With HSE, we obtain for N2 S4 (space group #102) a theoretical lowest direct bandgap of 2.43 eV.
Calculations on Cu3 Li2 (space group #2) with GGA-PBEsol yield a ΔEf of 0.0 eV atom⁻¹.